ωB97M-V//PBE0-D3(BJ) gives the gas-phase reaction Al(C2H5)2I → AlH(C2H5)I + C2H4 (remark: this method missed its lab check on main-group barriers) an enthalpy barrier at 298 K for one step of 137.7 kJ/mol.
optB88-vdW//PBE0-D3(BJ) predicts that the gas-phase reaction Rh(CH2CHCH2)3 → Rh(CH2CHCH2) + CH2CHCH2CH2CHCH2 (remark: the same calculation in ωB97M-V missed its lab check on main-group barriers; the saddle lies below the separated products) has an enthalpy barrier at 298 K for one step of 114.1 kJ/mol.
PW6B95-D3(BJ)//ωB97X-D3(BJ) predicts that the gas-phase reaction MoOCl4 + Si(OOH)(OSiH3)3 → Mo(OOSi(OSiH3)3)(OH)Cl4 (second reactant: a molecular model of a hydroperoxide; surface modeled: silica) (remark: not checked against measurements; another of the model's groups binds in the highest saddle, which may lie too low) has an activation enthalpy ΔH‡ at 298 K for the singlet pathway from isolated reactants of 86.3 kJ/mol.